Compound	Space group	Case	Method	Remark	Average DOS within approximately ±0.2 eV of the Fermi level [states/eV per atom]
ZrSb(010)	Cmcm, no. 63	t_film = 10.4 Å	mTASK	-	0.545
Sr₃Al₂SnGe(100)	Imm2, no. 44	t_film = 8.7 Å	r2SCAN+D3(BJ)-ATM	doubtful	0.348
CaCu₄Zn₄(100)	I4/m, no. 87	t_film = 8.2 Å	r2SCAN meta-GGA	-	0.314
Au3Sb2	Ibam	(010) surface, 5.7 Å film	DFT (PBEsol)	-	0.581